DFT results

Crystal	Space group	Functional	Result
HfTi<sub>2</sub>Ta intermetallic	No. 123	r2SCAN	plasma energy 3.51 eV; √⟨v_F²⟩ 3.07 ×10⁵ m/s; ρ<sub>0</sub> × λ 13.4 ×10⁻¹⁶ Ω m²; lowest Drude plasma frequency 3.06 eV; max. plasma freq. 3.72 eV; ρ<sub>0λ</sub> along the best axis 11.6 ×10⁻¹⁶ Ω m²
yttrium iridium telluride Y<sub>2</sub>IrTe	No. 160	r2SCAN+rVV10	compression modulus 79 GPa